First-principles data

When the reaction NO* → N* + O* on W(110) is calculated with rev-vdW-DF2 (remark: the saddle has no imaginary mode on a rigid slab; the saddle is mainly another motion than the bond's breaking), the N-O bond length in the transition state (breaking bond) is 1.46 angstrom, the net Bader charge of the adsorbate at the transition state is -1.43 e and the zero-point energy correction to the forward activation energy is -0.01 eV.
We ran rev-vdW-DF2 on the reaction N2O* → N2* + O* on Ru(0001) precovered with 1.9 (EtCp) per nm² (1.59 nm² cell) (remark: the barrier may be too high, as the path starts above the reactants' lowest state; the saddle has no imaginary mode on a rigid slab; the saddle is mainly another motion than the bond's breaking) and found that its N-O bond length in the transition state (breaking bond) is 1.34 angstrom, its net Bader charge of the adsorbate at the transition state is -1.04 e and its zero-point energy correction to the forward activation energy is -0.01 eV.
When scission of chemisorbed NO into adsorbed N and O on C54-TiSi$_2$(111) terminated by Si is calculated with rev-vdW-DF2, the N-O bond length in the transition state (breaking bond) is 1.66 angstrom, the imaginary frequency of the transition state (magnitude, rigid slab) is 420 1/cm, the net Bader charge of the adsorbate at the transition state is -2.27 e and the zero-point energy correction to the forward activation energy is -0.04 eV.
We ran rev-vdW-DF2 on the reaction NO* → N* + O* on N-terminated ε-TaN(10-11) and found that its N-O bond length in the transition state (breaking bond) is 1.76 angstrom, its imaginary frequency of the transition state (magnitude, rigid slab) is 597 1/cm, its net Bader charge of the adsorbate at the transition state is -1.75 e and its zero-point energy correction to the forward activation energy is -0.04 eV.